Simulation summary

We ran DD-PBE0 on HSE06 geometries on a N-for-O substitution (NO) in A-type lanthanum oxide (charge 0, spin 1/2, on the O site with 6 La at a mean 2.73 Å, about D3d symmetry) and found that its net spin on all the La atoms is 0.04 electrons, its net spin on all the N atoms is 0.90 electrons and its net spin on all the O atoms is 0.07 electrons.